Simulation summary

LDA gives SrCa2Zn4 [Immm, orthorhombic] a crystallographic density Dx of 4.34 g/cm3, an energy relative to the most stable decomposition products of 45 meV/atom and a density of states at the Fermi level of 0.85 per eV per atom.
r²SCAN predicts that Ti3Tl [I4/mmm, tetragonal] has a ΔHf of -0.06 eV/atom.
r²SCAN, with independent particles gives Fe3Co7 [P4/mmm, tetragonal] (gap: HSE06) a layer thickness d (OD = 3, λ = 193 nm) of 78 nm, a film RI at 193 nm of 1.15 and an optical constant k of the film at 193 nm of 1.43.
r²SCAN gives RbScPo2(10-14) [R-3m, rhombohedral] an ionisation energy of 4.20 eV.
r²SCAN+D4 gives Sc4GeTe4 [C2/m] an average volume per atom of 26.6 Å³ per atom.
r²SCAN gives Li5ReO5 [C2/m, monoclinic] a ΔHf of -2.02 eV/atom.
r²SCAN gives β-niobium hemicarbide a bulk elastic modulus of 251 GPa.
r²SCAN predicts that gallium orthovanadate [Cmcm, orthorhombic] (temperature: 300) has a lattice thermal conductivity along the most conductive direction at 300 K (BTE, r2SCAN) of 15.22 W m⁻¹ K⁻¹, a mean κ_lat at 300 K with no phonon–isotope scattering (r2SCAN phonon BTE) of 12.77 W m⁻¹ K⁻¹, a Γ_4ph/Γ_total of heat-carrying phonons at 300 K (r2SCAN, BTE) of 3.7 %, a mean free path above which phonons carry half of the heat at 300 K (Boltzmann transport, r²SCAN) of 55.1 nm, a r2SCAN phonon thermal conductivity in the a direction at 300 K from Boltzmann transport theory of 15.22 W m⁻¹ K⁻¹ and a κL along b at 300 K (r2SCAN, phonon BTE) of 11.80 W m⁻¹ K⁻¹.
r²SCAN+U gives the (121) surface of SmCrO3 [Pnma] (remark: 4f levels left out) an ionisation energy of 5.43 eV.
r²SCAN+rVV10 gives pyrochlore Mn2In2O7 an average volume per atom of 10.3 Å³ per atom.
Boltzmann equation in the hybrid HSE06 gives ZrGe2O6 [P42/mnm] (temperature: 300) a direction-averaged lattice thermal conductivity κ_lat at 300 K from the HSE06 phonon BTE of 10.94 W m⁻¹ K⁻¹, a lattice contribution to the thermal conductivity at 300 K, minimized over direction (Boltzmann equation, HSE06 hybrid functional) of 10.20 W m⁻¹ K⁻¹, a max-to-min anisotropy ratio of the phonon thermal conductivity at 300 K from HSE06 BTE calculations of 1.22, a mean relative phonon linewidth at 300 K (BTE, HSE06) of 2.07 % and a ratio of coherences' conductivity κC to total lattice thermal conductivity at 300 K (Boltzmann equation, HSE06) of 6.82 %.
r²SCAN+rVV10 predicts that Ba3BiBr2 [Immm] has a frequency shift per unit pressure of the highest Gamma-point phonon of 7.65 cm⁻¹ per GPa, a −∂ln ω/∂ln V of the highest-frequency phonon at Γ of 1.66, a pressure-induced shift rate of the highest-frequency Raman peak of 8.56 cm⁻¹ per GPa, a γ_min for Γ-point modes with ω > 50 cm⁻¹ of 1.15, a bulk modulus from hydrostatic compression of 26 GPa and a maximum zone-center phonon frequency without the nonanalytic correction of 122 cm-1.
r²SCAN predicts that Co3Be2B [Cmmm, orthorhombic] has a shear modulus of 156 GPa and an elastic modulus of 388 GPa.
r²SCAN gives BaPd4Sn2(1 1 0) [I4/mcm, tetragonal] an E_surf of 0.90 J m⁻².
r²SCAN predicts that CaNi5Si2 [Immm, orthorhombic] has a net magnetization of 0.00 Bohr magnetons per atom.
r²SCAN gives double perovskite Sr2CaReO6(0 1 1) (remark: perhaps lowered by a distortion) an E_surf of 1.14 J m⁻².